La2Ni4Ge3Sb (P4mm) / r2SCAN meta-GGA / intensity reflection coefficient at 450 nm 38 % / intensity reflection coefficient at 550 nm 42 % / intensity reflection coefficient at 633 nm 47 % / intensity reflection coefficient at 650 nm 47 %
Zn$_2$CoTi (Pmmn) / r2SCAN meta-GGA / elastic constant C$_{44}$ 27.6 GPa / elastic constant C$_{55}$ 59.6 GPa / elastic constant C$_{66}$ 65.6 GPa
Zr$_3$I$_2$Br$_4$ (P3m1) / r²SCAN+rVV10 shifted to the HSE06 gap / refractive index n (λ → ∞) 3.08 / high-frequency dielectric constant 9.50 / refractive index at a wavelength of 589 nm 4.14 / Δn(λ → ∞) 0.957 / optical birefringence at 589 nm 2.346 / optical absorption edge at 1 μm⁻¹ (direct transitions only) 1.61 eV
AuCuMgSc (F$\bar{4}$3m) / r2SCAN meta-GGA / CIELAB lightness L* 75 / a* (CIELAB colour) 7 / b* value 10 / colour coordinate C* (CIELAB) 12
Ni$_3$CoAs$_2$ (Ibam) / r2SCAN meta-GGA / mean atomic volume 12.3 Å3/atom
Sn$_2$Cu$_6$Ca (P4/mmm) / r2SCAN meta-GGA / E$_{form}$ -0.10 eV per atom
CsRbI$_2$O$_6$ (Pm) / HSE06 hybrid DFT / calculated min. direct gap 4.06 eV / calculated band gap including spin-orbit coupling 3.98 eV / calculated lowest direct bandgap including spin-orbit interaction 3.98 eV
Ca[B(OH)4]2·2H2O (P2/c) / r²SCAN + spin-orbit coupling / spin splitting of the valence band 0.00 meV / coefficient α of the SOC-induced valence-band spin splitting 0.00 eV Å / SOC-induced conduction-band spin splitting 0.00 meV / spin-splitting coefficient α$_{CB}$ 0.00 eV Å
Tb$_2$CaTe$_4$ (P2/m) / r²SCAN+rVV10 / energy separation ΔE to the next valence band 0.00 eV
AuPt$_{12}$Sb$_3$ (P4/mmm) / r2SCAN meta-GGA / Drude plasma frequency 2.14 eV / v$_F$,rms 2.67 ×10⁵ m/s / electrical resistivity times electron MFP 30.7 ×10⁻¹⁶ Ω m² / lowest Drude plasma frequency 1.96 eV / maximum plasma frequency 2.23 eV / product of bulk resistivity and mean free path (ρ$_{0λ}$) along the optimal axis 29.2 ×10⁻¹⁶ Ω m²
PdZnIn (I4/mmm) / r2SCAN meta-GGA / ε″ (interband, 0.5 eV) 57 / ε″ (interband, 0.75 eV) 32 / ε″ (interband, 1 eV) 27 / ε″ (interband, 1.25 eV) 22 / ε″ (interband, 1.5 eV) 15 / ε″ (interband, 2 eV) 7.1
NaCuS2 (Pnnm) / r2SCAN meta-GGA / mean net atomic charge of Na from Bader analysis 0.86 e / mean net atomic charge of Cu from Bader analysis 0.68 e / mean net atomic charge of S from Bader analysis -0.77 e
NpCe$_3$Tl$_3$Se$_8$ (R$\bar{3}$m) / r²SCAN+rVV10 / electron mass m* in the basal (ab) plane 4.7 mₑ
IrFe$_2$Cr (I4/mmm) / r2SCAN meta-GGA / volume-normalized absorption cross section of a small nanosphere in water (400–700 nm) 8.5 μm²/μm³ / volume-normalized absorption cross section of a small nanosphere in water (700–1350 nm) 4.1 μm²/μm³
Pt$_5$CaSb$_2$ (Immm) / r2SCAN meta-GGA / V$_{zz}$ at the Ca nucleus 2.49 ×10²¹ V/m² / Ca-site field-gradient asymmetry parameter 0.24 / absolute value of eQV_zz/h at the calcium nucleus 2.46 MHz / frequency of the uppermost Ca NQR line 0.523 MHz / V$_{zz}$ at the Sb nucleus 17.1 ×10²¹ V/m² / Sb-site field-gradient asymmetry parameter 0.21
RhHf$_2$ (Fd$\bar{3}$m) / r2SCAN meta-GGA / CIELAB lightness L* 75 / a* (CIELAB colour) 3 / b* value -4 / colour coordinate C* (CIELAB) 4